{"formula": "tetragonal Y₂Sc₄Ge₃O₂", "sg": "I4/mmm", "case": "neutral oxygen monovacancy, 33 atoms per supercell, pure elements as reference", "xc": "SevenNet-l3i5 (machine-learned potential)", "defect formation energy [eV]": 6.4}
{"formula": "monoclinic ordered Zn₀.₅Hg₀.₅Se₀.₁₂₅S₀.₁₂₅Te₀.₇₅", "sg": "Cm", "xc": "DFT (LDA)", "remark": "doubtful: it includes the strain energy of another functional's geometry", "energy of formation [eV per atom]": -0.2}
{"formula": "trigonal magnesium mercury zinc sulfide (MgHgZnS₃)", "sg": "P3m1", "case": "silver-on-mercury substitution (site 2 of 2), 1/6 substitution", "xc": "DFT-PBEsol", "remark": "doubtful: the moment doesn't fit the electron count, so bands are partly filled on this k-mesh", "net spin moment of the cell [μB]": 0.548, "largest spin moment on one atom [μB]": 0.080}
{"formula": "monoclinic ordered TiNiGe₀.₇₅Si₁.₂₅", "sg": "Pm", "case": "platinum-on-nickel substitution (site 1 of 4), 1/8 substitution", "xc": "DFT-r2SCAN", "lattice constant a [Å]": 5.824, "lattice constant b [Å]": 3.032, "lattice constant c [Å]": 13.19, "mean distance from the doped site to its 6 nearest neighbours [Å]": 2.514, "change in volume per atom [%]": 1.597}
{"formula": "tetragonal zirconium titanium oxide (Zr₂TiO₆)", "sg": "P4₂/mnm", "case": "(001) surface plane, slab thickness = 14.1 Å", "xc": "DFT-r2SCAN", "calculated smallest direct gap [eV]": 3.047}
{"formula": "stannite silver zinc tin sulfide", "case": "manganese-on-tin substitution, 1/4 substitution", "xc": "SOGGA", "calculated gap between filled and empty levels [eV]": 0.000}
{"formula": "orthorhombic rubidium beryllium fluoride (RbBeF₃)", "sg": "P2₁2₁2₁", "xc": "DFT (LDA)", "calculated smallest direct gap [eV]": 6.287}
{"formula": "hexagonal Ba-Ag-Hg-Ga compound BaAgHgGa₃", "sg": "P6₃/mmc", "xc": "DFT-PBEsol", "density [g/cm³]": 8.277, "mean distance to the nearest neighbour [Å]": 2.895, "lattice constant a [Å]": 5.815, "lattice constant c [Å]": 8.975, "mean distance from Ag to its 6 nearest neighbours [Å]": 2.802, "mean distance from Hg to its 6 nearest neighbours [Å]": 2.802}
{"formula": "MgCu2SiS4", "sg": "Pmn21", "case": "Ga substituting for Cu, 12.5% Ga", "experimental value": "undoped MgCu2SiS4 (orthorhombic, Pmn21): band gap = 3.2 eV", "xc": "DD-RSH-CAM", "calculated widest gap near the Fermi level [eV]": 2.746, "calculated gap between filled and empty levels [eV]": 2.746}
{"formula": "cubic titanium germanide (Ti₃Ge)", "sg": "Pm3̄n", "xc": "DFT-r2SCAN", "lattice constant a [Å]": 5.033}
{"formula": "trigonal potassium manganese vanadium fluoride (KMnVF₆)", "sg": "P312", "case": "(112̄0) surface plane, slab thickness = 5.5 Å", "xc": "r2SCAN+rVV10", "net moment [μB per atom]": 0.8}
{"formula": "Mg2Ag4SnGeSe8", "sg": "C2", "xc": "DFT (LDA)", "remark": "doubtful: it includes the strain energy of another functional's geometry", "energy of formation [eV per atom]": -0.4}
{"formula": "hexagonal calcium zinc silicide (CaZnSi)", "sg": "P6₃/mmc", "case": "tin-on-silicon substitution, dopant: Sn, 25%", "xc": "r2SCAN+SOC", "density of states within about 0.4 eV of the Fermi level [states/eV per atom]": 0.265}
{"formula": "Pd3AuZn4", "sg": "P4/mmm", "xc": "PET-OMat-S (machine-learned potential)", "shear modulus (Hill average) [GPa]": 35.39, "Young's modulus (Hill average) [GPa]": 97.26, "elastic constant C11 [GPa]": 171.1, "elastic constant C12 [GPa]": 98.21, "elastic constant C13 [GPa]": 119.8, "elastic constant C33 [GPa]": 141.3}
{"formula": "tetragonal Ag-Cu compound AgCu₆", "sg": "I4/mmm", "case": "indium-on-silver substitution, 1/5 substitution", "xc": "r2SCAN+SOC", "density of states within about 0.4 eV of the Fermi level [states/eV per atom]": 0.286}
{"formula": "monoclinic titanium vanadium molybdenum nitride (TiVMo₂N₄)", "sg": "P2/m", "xc": "r2SCAN+SOC", "density of states within about 0.4 eV of the Fermi level [states/eV per atom]": 0.414}